First-principles data

We ran r2SCAN+rVV10 on a surface Ta atom (bonded to 5 N, and to O of the adsorbate; 0.3 Å below the adsorbate-free surface's top heavy atom; one of 2 alike) beside intact adsorbed MoO2Cl2 on uncovered, distorted (100) face of TaN in its cubic phase (coverage 0.65 per nm²) (remark: the thin slab distorts; the surface is metastable, as it has a lower form) and found that its Ta-N bond length (min) is 2.22 Å, its longest Ta–N bond is 2.41 Å and its surface–adsorbate Ta–O bond length is 1.90 Å.